{"compound": "trirutile Bi2MgO6", "system": "+0.5% biaxial strain in the (001) plane", "expt.": "Bi2MgO6 (P42/mnm): band gap 1.8 eV (approximate, n-type conducting)", "method": "HSE", "computed energy gap [eV]": 1.19}
{"compound": "tetragonal PbVZr", "space_group": "I4/mmm, no. 139", "system": "on the lattice of ZrVSb", "method": "r²SCAN", "computed energy gap [eV]": 0.00}
{"compound": "In2PSb", "space_group": "C2/m", "method": "r²SCAN", "computed energy gap [eV]": 0.00}
{"compound": "Fr2MoOI5", "space_group": "I4mm", "system": "-4.5% uniaxial strain along [110], other dimensions held", "method": "r2SCANh", "remark": "not the ground state", "computed energy gap [eV]": 1.54}
{"compound": "tetragonal SnCd2GeP4", "space_group": "I-4, no. 82", "system": "+3.6% biaxial strain in the (100) plane, other dimensions held", "method": "r²SCAN", "computed energy gap [eV]": 0.60}
{"compound": "monoclinic Y2C3N6", "space_group": "C2/m, no. 12", "method": "HSE", "computed energy gap [eV]": 3.57}
{"compound": "tetragonal GeSe2", "space_group": "I41/amd, no. 141", "expt.": "GeSe2 (amorphous, glass): optical gap 2.24 eV (approximate)", "method": "HSE", "computed energy gap [eV]": 0.00}
{"compound": "triclinic RbB3S5", "space_group": "P1, no. 1", "system": "on the lattice of KB3S5", "method": "r2SCAN+SOC", "computed energy gap [eV]": 2.81}
{"compound": "trigonal NaKTeCl6", "space_group": "P312, no. 149", "method": "GGA-PBEsol", "computed energy gap [eV]": 3.10}
{"compound": "triclinic GaAlZnSe2STe", "space_group": "P1, no. 1", "method": "r²SCAN", "computed energy gap [eV]": 2.27}
{"compound": "TaMo3Se7Te", "space_group": "P3m1", "system": "at 3 GPa", "method": "optB88-vdW", "computed energy gap [eV]": 0.00}
{"compound": "SrCuAgSiSSe3", "space_group": "P1", "system": "on the lattice of SrCuAgGeSSe3", "method": "M08-SO", "computed energy gap [eV]": 3.75}